Calculated properties

compound  symmetry  system  theory  remark  result  experimental value
tetragonal Al1 Mg1 Ni2  P4/mmm  -  MACE-MPA-0 (machine-learned potential)  without LO-TO splitting  highest Γ-point phonon frequency 301 cm⁻¹  -
cubic Xe  Fm-3m  at 4 GPa  DFT (LDA)  -  mh* (harmonic average over directions) 0.674 mₑ; Voigt–Reuss–Hill shear modulus 12.08 GPa; modulus of elasticity (Hill average) 31.58 GPa; second-order elastic constant C11 36.33 GPa; second-order elastic constant C12 22.67 GPa  -
rhombohedral N7 Nb2 Ti3 V2  R3m  at 5 GPa  DFT-r2SCAN  -  a-axis length 2.982 Å; c-axis length 51.66 Å; mass density 6.628 g/cm^3; average distance from each atom to its closest neighbor 2.097 Å; shortest bond length from Nb to its first coordination sphere 2.184 Å; longest Nb bond length in the first coordination shell 2.201 Å  -
SrHfTeO6  P312  -  DFT-HSE06  -  calculated band gap 4.72 eV  -
orthorhombic Br2 Ca1 Cl1 Cs1  Cmcm  -  DFT-r2SCAN  -  mh* (harmonic average over directions) 1.223 mₑ; Voigt–Reuss–Hill shear modulus 10.35 GPa; modulus of elasticity (Hill average) 26.72 GPa; νH 0.291; polycrystalline P-wave velocity 3.163 km/s  -
PtZr  Pm-3m  -  DFT-r2SCAN  -  calculated band gap 0.00 eV  PtZr (A3): band gap = 0 eV (a metal, no gap)
tetragonal Bi2 Ge1 Se4  I-4m2  -  DFT-r2SCAN  -  ΔEf -0.23 eV atom⁻¹  -
trigonal Ba1 Bi1 H1 Zn1  P3m1  -  DFT-PBEsol  -  ΔEf -0.61 eV atom⁻¹  -